Computed values

a shorted capacitor of polar (Pca21) Hf0.5Zr0.5O2 (111) between Rh(111) electrodes, 6 cation planes thick, ordered alloy, fcc Rh strained to fit the film, abrupt single-domain model, polarization counted from cubic fluorite, with 1 O added for each outermost cation at its top interface, polarized toward the top interface; PBEsol with a finer k-mesh on r2SCAN+rVV10 geometries (remark: not checked against measurements; includes any change in the interface's reconstruction); energy relative to the stoichiometric interface (O₂ reference at 0 K, uncorrected): -1.83 eV per O added
zero-bias MIM junction of FE ZrO₂(111) (Pca2_1) with Ru(0001) on both sides, 6 cation planes thick, hcp Ru strained to fit the film, abrupt single-domain model, polarization counted from cubic fluorite, with 1/2 O added for each outermost cation at its top interface, polarized toward the top interface; PBEsol with a finer k-mesh on r2SCAN+rVV10 geometries (remark: not checked against measurements; includes any change in the interface's reconstruction); energy relative to the stoichiometric interface (O₂ reference at 0 K, uncorrected): -3.06 eV per O added